Formula  Space group  Theory  Result
Bi8Se7  P-3m1  r2SCAN+rVV10  Fermi-level density of states 0.058 per eV per atom
triclinic TlAg₂AuBr₆  #1  r2SCAN+rVV10  EFG tensor eigenvalue V_zz for Tl 9.46 ×10²¹ V/m²; EFG asymmetry (Tl) 0.81
Sc2NiAs  Amm2  DFT (r2SCAN)  average net Bader charge per Sc atom 1.55 e; average net Bader charge per Ni atom -1.43 e; average net Bader charge per As atom -1.67 e
rhombohedral NiPd₂Au  #166  DFT (r2SCAN)  Fermi-level density of states 0.51 per eV per atom